Calculated properties

At the r2SCAN + transition-state theory with a kT/h prefactor level, an O vacancy near the SiO2/GaN interface, polar faces of GaN (1.2 Å into the amorphous SiO2 from interface 1, the Ga face, (0001), of GaN against SiO2, total charge +1, reaction: H in the O vacancy → the vacancy + H on a nearby anion) (remark: one path at one site in one model; not checked against measurements) shows a log10 of the zero-point-corrected forward rate per second (at 125 °C) of -16.7 and a log10 of the zero-point-corrected forward rate per second (at 400 °C) of -4.4.

According to PBEsol ΔSCF on r2SCAN+rVV10 geometries, a Cl atom (bonded to 3 Cu of the surface) of reacted POCl3 (split into Cl2OP (on Cu) and Cl (on Cu)) on adsorbate-free Cu (111) facet (adsorbed at an areal density of 1.14/nm²) (remark: its lab check passed, but had no case like this; other products may be lower) has a core-level Cl 2p3/2 binding energy (from the Fermi level, calibrated to one measured line) of 198.38 eV.

According to LAK on r2SCAN geometries, an In atom (with a share of the trapped electrons; neighbours O at 2.16, 2.21, 2.33, 2.34 and 2.46 Å; nearest metal In at 2.84 Å; 3.48 Å from the defect) at interstitial H (charge -1; as a hydroxyl; nearest metals Zn at 2.5 Å, Zn at 2.6 Å, Zn at 2.6 Å, In at 2.9 Å and In at 2.9 Å) in amorphous phase of In-Ga-Zn-O with 5:1:3 cation stoichiometry (remark: such values missed their lab check, which had only other elements; a learned potential made the glass; metals trap two of the electrons, and in HSE06 such forms are almost never as stable as charge +1; includes a lasting rearrangement of the glass) has a quadrupole coupling C_Q of ¹¹⁵In of 235 MHz and a field-gradient asymmetry η of 0.67.

According to rev-vdW-DF2, Si2(a) → 2 Si(a) over Ir(111) (remark: an earlier saddle may be higher; a reactant or product has no intact minimum) has a Si-Si distance in the transition state (breaking bond) of 3.55 Å, a magnitude of the transition state's imaginary frequency (rigid slab) of 109 cm-1 and a net Bader charge on the adsorbate in the transition state of 1.87 e.

At the r2SCAN ΔSCF on r2SCAN+rVV10 geometries level, a C atom (bonded to 3 H and N; C-N 1.50 Å; one of 4 alike) of intact adsorbed SiH(NMe2)3 on bare, unpassivated (10-10) AlN (adsorbed at an areal density of 1.08/nm²) (remark: its lab check passed, but had no case like this; at best metastable, as a reacted form is lower) shows a core-level C 1s binding energy (from the vacuum level of the adsorbate-free surface, calibrated to one measured line) of 291.41 eV.

According to r2SCAN+rVV10, the etch reaction HfF4(s) + 4 HI(g) → HfI4(g) + 4 HF(g) of bulk HfF4 [C2/c] has an overall reaction energy per atom removed of 4.03 eV.

According to optB88-vdW//rev-vdW-DF2, CH3CH* dissociation into CH3* and CH* on Rh(211) (remark: the same calculation in rev-vdW-DF2 missed its lab check) has an activation barrier from the adsorbed reactant of 1.02 eV.

According to r²SCAN, Mg_{Si} in nickel monosilicide [#62] (remark: not checked against measurements) has a formation energy relative to that of Mg's most stable site (extreme Ni-rich limit, where a native defect costs no energy) of 0.00 eV, a formation energy relative to that of Mg's most stable site (extreme Si-rich limit, where a native defect costs no energy) of 0.63 eV and a formation energy relative to that of Mg's most stable site (chemical potentials midway between their two extremes) of 0.00 eV.

According to r2SCAN+rVV10//rev-vdW-DF2, TaI3 on Al-terminated Al3Ta(110) (remark: the same calculation in rev-vdW-DF2 missed its lab check on binding energies) has a harmonic free energy of adsorption at 10 Pa (200 °C) of -3.00 eV, a harmonic free energy of adsorption at 10 Pa (300 °C) of -2.70 eV and a harmonic free energy of adsorption at 10 Pa (400 °C) of -2.41 eV.

At the HSE06 on r2SCAN geometries level, a Zn atom (neighbours O at 1.86, 1.88 and 1.91 Å; nearest metal Zn at 2.74 Å; 2.52 Å from the defect) at an O vacancy (charge +2; the missing O was bonded to 1 In, 1 Ga and 2 Zn; nearest metals Zn at 1.9 Å, Ga at 2.1 Å, Zn at 2.5 Å, In at 3.0 Å and Ga at 3.1 Å) in amorphous InGaZnO4 (remark: such values missed their lab check; a learned potential made the glass) shows a quadrupole coupling C_Q of ⁶⁷Zn of 56.4 MHz and a field-gradient asymmetry η of 0.33.

At the ωB97M-V//ωB97X-D3(BJ) level, the gas-phase dissociative ionization e⁻ + PdCl → Pd⁺ + Cl + 2 e⁻ (remark: not checked against measurements; includes a large, rough spin-orbit shift) shows a thermochemical threshold energy at 0 K of 11.09 eV.

According to B3LYP-D4/C-PCM, the second transition state for Si–N bond breaking in SiCN wet etching by aqueous F⁻ (cluster model Si(CH3)(OH)2-NHSiH3) (3 further explicit waters, etchant at 1 mol/L, associative path; at this point: H transfer) has a Si-N distance (bond to the leaving group) of 1.924 Å and a magnitude of the imaginary frequency of 1012 cm-1.

At the PBE0-D3(BJ)//ωB97X-D3(BJ) level, the gas-phase dissociation Hacnac → CH3NHC(CH3)CHCO + CH3 (parent molecule: 4-methylamino-3-penten-2-one) (remark: not checked against measurements) shows a bond dissociation energy at 0 K of 3.61 eV.

At the r2SCAN+rVV10//rev-vdW-DF2 level, CH2NH2* → CH2NH* + H* on the Si-terminated NbSi2(10-12) surface (remark: not checked against measurements) shows a reaction energy (each species adsorbed separately) of -0.10 eV.

At the r2SCAN + a Boltzmann size-effect model level, titanium tin carbide MAX phase (monocrystalline with (10-11) top facet, current flow in the plane of that facet and normal to [-12-10], zero surface specularity) (remark: not checked against measurements; its bulk resistivity comes from a calculation that missed its lab check) shows a square-wire resistivity at 295 K (5 nm wide) of 63.3 μΩ cm, a square-wire resistivity at 295 K (10 nm wide) of 45.2 μΩ cm and a square-wire resistivity at 295 K (20 nm wide) of 36.0 μΩ cm.

According to rev-vdW-DF2, solid Cu2(iPr-amd)2 (C2/c molecular crystal with 4 formula units in the primitive unit cell) has a mean Cu-N bond length of 1.879 Å, a mean bridged Cu-Cu distance of 2.419 Å, a shortest intermolecular C-H contact of 2.73 Å, a shortest intermolecular H-H contact of 2.21 Å, a shortest intermolecular C-C contact of 3.39 Å and a shortest intermolecular Cu-C contact of 3.66 Å.